Calculated properties

a-SiO2 with an OH site density of 4.1 sites/nm², reaction [C2H3O2]* + Ru(acac)2(CO)2 → [C2H3O2]Ru(acac)2(CO)* + CO (Ru(acac)2(CO)2 = bis(acetylacetonato)dicarbonylruthenium) at a full inhibitor layer of acetic acid (bound by AcOH + OH* → C2H3O2* + H2O; 3.4 per nm²), 1.45 nm² periodic slab model; r2SCAN+rVV10 (remark: an unconfirmed saddle; one patch of a glass that a learned potential made; the slab has a lower form); net Bader charge of the reacting O atom at the TS: -1.23 e; net Bader charge of the reacting Ru atom at the TS: 1.42 e; net Bader charge of the reacting C atom at the TS: 1.18 e